## ErPtSn (#189)
r2SCAN results
mean atoms-in-molecules (AIM) charge on Er: 1.68 e
mean atoms-in-molecules (AIM) charge on Pt: -1.76 e
mean atoms-in-molecules (AIM) charge on Sn: 0.08 e

## Gd4Si2O7Se3 (#141)
r²SCAN shifted to the HSE06 gap results
ordinary refractive index at 589 nm: 2.34
c-axis refractive index at 589 nm: 2.33

## SrCaMnSe3 (#63)
r²SCAN+rVV10 results
pressure coefficient of the band gap dE_g/dP: -70.9 meV/GPa
calculated slope of E_g versus the natural logarithm of volume: 2.58 eV
calculated a_V (lowest direct gap): 1.37 eV
logarithmic derivative of the magnetic moment with respect to volume: 0.07
bulk modulus under hydrostatic loading: 36.4 GPa

## calcium carbonate-IIIb
r2SCAN results
C24: -4.3 GPa
C25: 3.3 GPa
C26: -29.5 GPa
C34: -6.8 GPa
C35: -27.9 GPa
C36: -4.1 GPa